DFT results

With PBEsol, we obtain for Zr on the Hf site (next to 6 N) in trigonal Hf2VCN2 (space group P3m1, no. 156) (1/8 substitution) (remark: doubtful: the cells may differ in a second way, such as a distortion that only some of them made, so their differences needn't come from the stated change) a D(E) averaged from about 0.4 eV below to about 0.4 eV above EF of 0.368 states/eV per atom. Calculations on neutral antisite Ti on the Ta sublattice in trigonal TiTaC (space group P3m1, no. 156) (periodic cell with 27 atoms) with r2SCAN yield a D(E) averaged from about 0.4 eV below to about 0.4 eV above EF of 0.710 states/eV per atom. Calculations on Ca on the Mg site (site 1 of 2) in rhombohedral ordered MgW0.5Mo0.5O3 (space group R3, no. 146) (1/8 substitution) with PBEsol yield a D(E) averaged from about 0.4 eV below to about 0.4 eV above EF of 0.390 states/eV per atom, a spin polarization around the Fermi energy of -23.35 %, a total spin magnetic moment of the cell of 7.958 Bohr magnetons and a largest on-site spin moment of 1.434 Bohr magnetons. With r²SCAN+D3(BJ)-ATM, we obtain for tetragonal SrGaSi (space group I41md, no. 109) a D(E) averaged from about 0.4 eV below to about 0.4 eV above EF of 0.396 states/eV per atom.